Computed values

Co1 Ta2 [I4/mcm, tetragonal] by EAM (force field) (remark: without LO-TO splitting) => highest phonon wavenumber at q = 0 (without LO–TO splitting) 304 cm^-1
Al1 Cu1 Nb1 Ni1 [F-43m, cubic] by DFT (r2SCAN) (remark: without LO-TO splitting) => highest phonon wavenumber at q = 0 (without LO–TO splitting) 292 cm^-1